Formula  Space group  Functional  Remark  Result
Ga4 Se7 Sn1  Pc  r2SCAN+rVV10 and r2SCAN  signs depend on the cell's orientation  piezoelectric coefficient d<sub>31</sub> -1.2 pC/N; piezoelectric coefficient d<sub>32</sub> 4.1 pC/N; piezoelectric coefficient d<sub>33</sub> -2.5 pC/N; piezoelectric coefficient d<sub>35</sub> -9.8 pC/N
GaPO2S2  C2  r2SCAN meta-GGA  signs depend on the cell's orientation  piezoelectric coefficient d<sub>14</sub> -2.6 pC/N; piezoelectric coefficient d<sub>16</sub> -4.9 pC/N; piezoelectric coefficient d<sub>21</sub> 3.7 pC/N; piezoelectric coefficient d<sub>22</sub> -1.4 pC/N; piezoelectric coefficient d<sub>23</sub> -4.4 pC/N; piezoelectric coefficient d<sub>25</sub> -11.1 pC/N
CaSb2F12  C2  r2SCAN+rVV10 and r2SCAN  signs depend on the cell's orientation  piezoelectric coefficient d<sub>14</sub> 11.8 pC/N; piezoelectric coefficient d<sub>16</sub> 15.0 pC/N; piezoelectric coefficient d<sub>21</sub> 7.5 pC/N; piezoelectric coefficient d<sub>22</sub> -6.9 pC/N; piezoelectric coefficient d<sub>23</sub> -0.8 pC/N; piezoelectric coefficient d<sub>25</sub> -9.3 pC/N
Cd1 K1 N3 O6  R3  r2SCAN meta-GGA  signs depend on the cell's orientation  piezoelectric coefficient d<sub>11</sub> 11.1 pC/N; piezoelectric coefficient d<sub>14</sub> -7.0 pC/N; piezoelectric coefficient d<sub>15</sub> -9.1 pC/N; piezoelectric coefficient d<sub>22</sub> -3.1 pC/N; piezoelectric coefficient d<sub>31</sub> 1.4 pC/N; piezoelectric coefficient d<sub>33</sub> -6.2 pC/N
Be2SeS  P-4m2  r2SCAN meta-GGA  signs depend on the cell's orientation  piezoelectric coefficient d<sub>15</sub> -3.3 pC/N; piezoelectric coefficient d<sub>31</sub> -1.6 pC/N
β-selenium dioxide  Pmc2<sub>1</sub>  r2SCAN+rVV10 and r2SCAN  signs depend on the cell's orientation  piezoelectric coefficient d<sub>15</sub> 55.6 pC/N; piezoelectric coefficient d<sub>24</sub> 21.2 pC/N; piezoelectric coefficient d<sub>31</sub> 2.8 pC/N; piezoelectric coefficient d<sub>32</sub> -13.7 pC/N; piezoelectric coefficient d<sub>33</sub> 36.8 pC/N
cesium tetraperoxotantalate  I-42m  r2SCAN meta-GGA  signs depend on the cell's orientation  piezoelectric coefficient d<sub>14</sub> -6.5 pC/N; piezoelectric coefficient d<sub>36</sub> -23.5 pC/N
Ag1 Cd2 In1 S4  Cm  r2SCAN+rVV10 and r2SCAN  signs depend on the cell's orientation  piezoelectric coefficient d<sub>11</sub> 2.9 pC/N; piezoelectric coefficient d<sub>12</sub> -4.7 pC/N; piezoelectric coefficient d<sub>13</sub> 0.6 pC/N; piezoelectric coefficient d<sub>15</sub> 20.5 pC/N; piezoelectric coefficient d<sub>24</sub> -7.5 pC/N; piezoelectric coefficient d<sub>26</sub> -13.6 pC/N
AsSe2  C2  r2SCAN+rVV10 and r2SCAN  signs depend on the cell's orientation  piezoelectric coefficient d<sub>34</sub> -16.5 pC/N; piezoelectric coefficient d<sub>36</sub> -1.4 pC/N
Mn1 O4 Sn1 Zn1  P4<sub>1</sub>22  r2SCAN+U and HSE06  signs depend on the cell's orientation  piezoelectric coefficient d<sub>14</sub> 1.4 pC/N
Au3 Sb4 Tm3  I-43d  r2SCAN meta-GGA  signs depend on the cell's orientation  piezoelectric coefficient d<sub>14</sub> -24.0 pC/N
Rb2Se3  Cmc21  r2SCAN+rVV10 and r2SCAN  signs depend on the cell's orientation  piezoelectric coefficient d<sub>15</sub> 11.9 pC/N; piezoelectric coefficient d<sub>24</sub> -4.6 pC/N; piezoelectric coefficient d<sub>31</sub> 9.2 pC/N; piezoelectric coefficient d<sub>32</sub> -4.8 pC/N; piezoelectric coefficient d<sub>33</sub> 3.6 pC/N